compound, symmetry, system, theory, shortest I–I distance [Å]
Mg2Pb4Se5I, P2/m, dopants on nearby sites, DFT-r2SCAN, 4.131
Mg2Zn6S2Te5I, P1, close pair, DFT-r2SCAN, 4.162